Computed values

According to r2SCAN + dilute-defect thermodynamics, Reᵢ in Re₂Al (I4/mmm, No. 139) (remark: not checked against measurements; a host atom left its site as it relaxed; may not be converged with the cell's size) has a low-temperature effective formation energy at exact stoichiometry of 8.14 eV.

According to ωB97M-V/SMD//B3LYP-D4 with no outer waters, the aqueous equilibrium [Ta(O2)(OH)4(H2O)]⁻ + H2O2 ⇌ [Ta(O2)2(OH)2(H2O)]⁻ + 2 H2O (ligand, in any protonation state: peroxide) (remark: not checked against measurements, and ωB97M-V/SMD's mean absolute error on binding constants is 8.1 log units) has a log K value for the reaction at 25 °C of 5.9 and a standard reaction Gibbs energy at 25 °C of -33.5 kJ mol⁻¹.

At the LDA level, monoclinic ZrO₂ (P21/c) alloyed with Ti at 9.38% of the metal sites (stress-free, Zr₂₉Ti₃O₆₄ SQS supercell, one configuration) (remark: not checked against measurements) shows a mean high-frequency relative permittivity of 5.49.

At the r2SCAN ΔSCF on HSE06 geometries level, an In atom (bonded to 5 O at 2.09 to 2.21 Å; 2.5 Å from the defect's centre; 3.7 Å into the amorphous InGaZnO4 from the interface) at interstitial H (charge +1; 5.8 Å into the amorphous InGaZnO4 from the interface) in a stack of a-HfO₂-coated a-InGaZnO₄ (remark: atoms' shifts narrowly missed their lab check; one small model of the interface; includes a wider rearrangement of the stack) shows a ΔBE (In 3d, same atom, with defect minus without) of 0.36 eV.

According to RPBE, Cr_Al in C16 CuAl₂ (remark: not checked against measurements) has an algebraically smallest eigenvalue of P_ij, the elastic dipole tensor (positive if the crystal expands) of -2.8 eV, a P_2, elastic dipole tensor eigenvalue with P_1 ≤ P_2 ≤ P_3 (positive for expansion) of -1.0 eV and a largest principal value of the elastic dipole tensor (positive for lattice expansion) of 0.6 eV.

At the RPA+rSE@PBEsol//r2SCAN+rVV10 level, RuCp2 adsorbed on dried amorphous SiO2, with strained, exposed Si and 1.4 free OH per nm² (coverage 0.69 × 10¹⁴ cm⁻², molecular state) (remark: not checked against measurements; one small patch, and a learned potential made the glass; the surface is metastable, as it has a lower form) shows an E_ad (negative values indicate attraction to the surface) of -0.75 eV.

According to DD-r2SCAN, N on O's site next to Si on Hf's site in HfZrO4 (Pc) (an ordered alloy, in its lowest form at each charge) (remark: not checked against measurements) has an algebraically smallest eigenvalue of P_ij, the elastic dipole tensor, in the +3 charge state with E_F at the valence-band edge (positive if the crystal expands) of -9.3 eV, an intermediate principal value of the elastic dipole tensor (positive = expansive) for charge state +3, Fermi level at the VBM of -1.0 eV and a most positive principal value of the elastic dipole tensor for charge state +3, Fermi level pinned at the VBM (positive for an expansive defect) of 1.7 eV.

According to HSE06, an adatom of S on free-standing monolayer WS2 (2H) under 2% biaxial compression (remark: such sites, shapes and spins missed their lab check) has a total spin magnetization for charge state 0 of 0.0 μ_B and a total spin magnetization for charge state -1 of 1 μ_B.

According to LAK on r2SCAN geometries, an O atom (bonded to 3 Ga; 2.56 Å from the defect) at interstitial H (charge +1; as a hydroxyl; nearest metals In at 2.7 Å, Ga at 2.9 Å, In at 2.9 Å, Ga at 3.2 Å and Ga at 3.3 Å) in amorphous In-Ga-Zn oxide (In:Ga:Zn = 1:2:1) (remark: such values missed their lab check; a learned potential made the glass; includes a lasting rearrangement of the glass) has a nuclear quadrupole coupling constant C_Q of ¹⁷O of 5.00 MHz.

At the r2SCAN level, Si on N's site in wurtzite GaN (P63mc) (net spin 1 μB at charge +2 and 2 μB at charge +1, in a metastable form at charge +2) (remark: one charge is never the lowest (negative U); the same atoms are lower as another defect; the carrier changes its orbital on the way; such barriers missed their lab check, and real ones can be far lower) shows a Marcus barrier height for electron trapping at the defect with charge +2 of 2.38 eV, a height of the crossing point above the initial-state minimum in the configuration coordinate diagram, hole capture at q = +1 of 0.08 eV and a Marcus-theory energy barrier to hole capture, initial charge +1 of 0.08 eV.

At the CCSD(T)//ωB97X-D3(BJ) level, the addition channel of the gas-phase WOF₄ + SiH₄ reaction leading to WH(SiH₃O)F₄ (remark: not checked against measurements) shows a 298 K reaction enthalpy of 26.9 kJ mol⁻¹.

According to rev-vdW-DF2//r2SCAN+rVV10, the reaction Zn* + TaF5(g) → [1 Ta in Zn's place, with 3 F adsorbed]* + ZnF2(g) at a top Zn atom (originally bonded to 3 O) on clean wurtzite ZnO(101̄0) surface (1.34 nm^2 surface supercell) (remark: not checked against measurements) has a conversion-step reaction energy (negative = exothermic) of -0.27 eV.

According to HISS + transition-state theory with a kT/h prefactor, normal In-O bond near the interface of a-Al₂O₃ on a-In₃GaZn₂O₈ (3.3 Å into the amorphous In3GaZn2O8 from interface 2, total charge 0, reaction: In-O + H2O → In-OH + H-O) (remark: one path at one site in one model; an end point may not be fully relaxed; not checked against measurements) has a log10 of the ZPE-corrected forward rate constant in s⁻¹ at 125 °C of 9.3, a log10 of the ZPE-corrected forward rate constant in s⁻¹ at 400 °C of 11.0, a log10 k_r (s⁻¹, ZPE-corrected, T = 125 °C) of 3.0 and a log10 k_r (s⁻¹, ZPE-corrected, T = 400 °C) of 7.3.

According to r2SCAN-D4//ωB97X-D3(BJ), the gas-phase dissociative ionization e⁻ + nBuNH2 → NH2CH2CH2⁺ (rearranged) + C2H5 + 2 e⁻ (parent molecule: butylamine) has a reaction threshold energy from thermochemistry at 0 K of 8.67 eV.

At the transition-state theory with Eckart tunneling on PW6B95-D3(BJ)//ωB97X-D3(BJ) level, the gas-phase reaction MoOF4 + Si(OOH)(OSiH3)3 → Mo(OOSi(OSiH3)3)(OH)F4 (second reactant: a molecular model of a hydroperoxide; surface modeled: silica) (remark: not checked against measurements; another of the model's groups binds in the highest saddle, which may lie too low) shows a base-10 logarithm of the limiting high-pressure rate constant k_∞ in cm³ molecule⁻¹ s⁻¹ at 100 °C of -26.8, a base-10 logarithm of the limiting high-pressure rate constant k_∞ in cm³ molecule⁻¹ s⁻¹ at 200 °C of -24.8, a base-10 logarithm of the limiting high-pressure rate constant k_∞ in cm³ molecule⁻¹ s⁻¹ at 300 °C of -23.4 and a base-10 logarithm of the limiting high-pressure rate constant k_∞ in cm³ molecule⁻¹ s⁻¹ at 400 °C of -22.4.

At the LAK on r2SCAN geometries level, an In atom (bonded to 5 O at 2.03 to 2.21 Å) in amorphous InGaZnO4 of low density (4.75 g/cm³) (defect-free, quenched sample 8) (remark: such values missed their lab check, which had only other elements; a learned potential made the glass) shows a quadrupole coupling constant C_Q of ¹¹⁵In of -268 MHz.

According to scalar-relativistic PBE0, the Ca + Tl system (two neutral atoms in free space) (lowest potential curve found, separated-atom asymptote set to zero) (remark: not checked against measurements; lacks spin-orbit coupling, which matters here) has a pair potential V(r) at r = 1.6 Å of 19.78 eV, a pair potential V(r) at r = 1.8 Å of 9.871 eV, a pair potential V(r) at r = 2 Å of 4.819 eV, a pair potential V(r) at r = 2.2 Å of 2.193 eV, a pair potential V(r) at r = 2.4 Å of 0.863 eV and a pair potential V(r) at r = 2.6 Å of 0.230 eV.

At the DD-RSH-CAM level, Ag_W in 2H-WSe₂ (P6₃/mmc, No. 194) (remark: less sure for a partly filled d or f shell; a lower state may be missing) shows a transition level ε(+/0) measured from the VBM of 0.26 eV, a transition level ε(+/0) measured down from the CBM of 1.24 eV, a transition level ε(0/-) measured from the VBM of 0.60 eV, a transition level ε(0/-) measured down from the CBM of 0.91 eV, a transition level ε(-/2-) measured from the VBM of 1.15 eV and a transition level ε(-/2-) measured down from the CBM of 0.36 eV.

At the CCSD(T)//ωB97X-D3(BJ) level, the gas-phase dissociative ionization e⁻ + BH3(NHMe2) → BH2(NHMe2)⁺ + H + 2 e⁻ (remark: not checked against measurements) shows a reaction threshold energy from thermochemistry at 0 K of 9.58 eV.

According to r2SCAN+rVV10, the reaction Al-O + H2O → Al-OH + H-O of one molecule with one Al-O bond in a-Al₃O₃N (one 1.74 Å bond picked for low TS energy and forming Al–O–Al angles of 117° and 126°, with 3 O and 1 N on the attacked Al and 3 Al on the leaving O) (remark: a learned potential made the glass; other bonds change too) has a change in zero-point energy on forming the prereaction complex from the gas-phase molecule and the empty glass of 0.12 eV.

According to r2SCAN+rVV10, a C atom (in C2H6In; bonded to 3 H and In; one of 2 alike) of the adsorbed product of the step N-H* + InMe3 → N-InMe2* + CH4 on β-Si₃N₄(0001) surface with 6.0 NH₂ and 6.0 NH groups per nm² (adsorbate coverage of 0.67 per nm²) (remark: the product may have lower forms) has a d_C-H of 1.09 Å, a d_C-In of 2.21 Å and a height above the topmost non-hydrogen atom of the adsorbate-free surface of 2.2 Å.

At the PBEsol ΔSCF on r2SCAN+rVV10 geometries level, a Cl atom (bonded to Zr, and to Hf of the surface; Cl-Zr 2.57 Å, Cl-surface Hf 2.62 Å) of intact adsorbed ZrCl4 on amorphous HfO₂ with a surface OH density of 6.7 nm⁻² (adsorbate coverage of 0.84 per nm²) (remark: its lab check passed, but had no case like this; one small patch, and a learned potential made the glass; a bond of the surface opens) shows a BE(Cl 2p3/2) relative to E_vac of the surface prior to adsorption (single-line experimental calibration) of 203.36 eV.

According to r2SCAN+rVV10//rev-vdW-DF2, the reaction CH3CCH* → CH3CC* + H* on Si-terminated TaSi2(10-12) (remark: not checked against measurements) has a Δ_rE for separately adsorbed species of -0.12 eV.

At the RPBE//rev-vdW-DF2 level, the reaction SiHCl3* → SiHCl2* + Cl* on Cu(111) shows a transition-state energy relative to the gas-phase reactant of 1.49 eV.

According to r2SCAN, substitutional Cl on the Al site at the RuAl(110)/Ti(0001) coincidence interface (replacing one Al atom 0.6 Å from the interface, one solute per 1.26 nm², 10:18 commensurate surface cells, twist angle 5.3°, in-plane strains of -2.2% and -4.2% in Ti) (remark: not checked against measurements; an idealized interface, with no sites tried inside the Ti) has an E_seg relative to a substitutional site in bulk RuAl (negative if bound) of -1.18 eV.

According to r2SCAN+rVV10, an MFM capacitor at V = 0 (film: Pca21 Hf₀.₅Zr₀.₅O₂ (001), both electrodes: Mo (110)) (8 cation planes thick, ordered alloy, bcc Mo strained to fit the film, abrupt single-domain model, polarization counted from cubic fluorite, with Nb in place of all the outermost cations and 1/2 O added for each outermost cation at its top interface, polarized away from the top interface, at the interface that the polarization points toward) (remark: not checked against measurements; the film reconstructed here) has an interlayer spacing between the last cation layer of the film and the first electrode layer of 2.59 Å, a rumpling of the electrode's first atomic plane of 0.30 Å, a Bader charge per unit area of the electrode half nearer the interface of 0.47 e/nm², an average net Bader charge of the outermost O in the film of -1.26 e and a height of the film's outermost O atom relative to its last cation plane of 1.11 Å.

According to ωB97M-V//ωB97X-D3(BJ), the gas-phase dissociative ionization e⁻ + Ge(OEt)4 → Ge(OEt)3 + OEt⁺ (rearranged) + 2 e⁻ (remark: not checked against measurements) has a reaction threshold energy from thermochemistry at 0 K of 10.14 eV.

According to RPBE//rev-vdW-DF2, cyclo[C(CHCH₃)CHCHCHCHCH](ads) + O(ads) → cyclo[C(CHCH₂)CHCHCHCHCH](ads) + OH(ads) on Ru(101̄1) has an activation energy E_a (reference: reactants adsorbed separately) of 1.44 eV.

At the detailed balance with unit sticking on optB88-vdW//rev-vdW-DF2 level, surface-bound Al(2,4-pentanedionate)I2 on CoAl (110), Al/Co-terminated (acac: acetylacetonate) (remark: the same calculation in rev-vdW-DF2 missed its lab check on binding energies; an adsorbate has partly split; some starts fell apart, so it may be short-lived) shows a log10 of the rate constant for desorption in s⁻¹ at 200 °C of -15.5, a log10 of the rate constant for desorption in s⁻¹ at 300 °C of -9.7 and a log10 of the rate constant for desorption in s⁻¹ at 400 °C of -5.6.

At the scalar-relativistic r2SCAN level, the Ar + Se system (two neutral atoms in free space) (best candidate found for the electronic ground state) shows an energy of the next electron configuration found above the lowest at 0.25 Å separation of 0.07 eV, an energy of the next electron configuration found above the lowest at 0.3 Å separation of 0.96 eV, an energy of the next electron configuration found above the lowest at 0.35 Å separation of 0.97 eV, an energy of the next electron configuration found above the lowest at 0.4 Å separation of 0.38 eV, an energy of the next electron configuration found above the lowest at 0.45 Å separation of 0.03 eV and an energy of the next electron configuration found above the lowest at 0.7 Å separation of 0.85 eV.

According to r2SCAN-D4/SMD//B3LYP-D4, the aqueous reaction CH3C(O)OOH + H15FSi10 (SMILES F[SiH]1[SiH]2[SiH2][SiH]3[SiH2][SiH]([SiH2]2)[SiH2][SiH]1[SiH2]3) → CH3COOH + H15FOSi10 (SMILES F[SiH]1O[SiH]2[SiH2][SiH]3[SiH2][SiH]([SiH2]2)[SiH2][SiH]1[SiH2]3) (undissociated molecules at 1 mol/L in pure water, no explicit solvent) (remark: checked against only a few measurements) has a ΔG of reaction (25 °C) of -483.5 kJ mol⁻¹.

At the RPBE//r2SCAN+rVV10 level, the reaction SiH2Cl2(g) → SiHCl2* + H* (dissociative adsorption) at neighbouring atoms of two dimers in one row (bare Si and bare Si) on clean Si(001)-(2×1) surface (periodic surface cell, 2.36 nm²) (remark: not checked against measurements; the path was followed in a higher electronic state) shows an E_rxn (product vs. separated reactants) of -1.33 eV.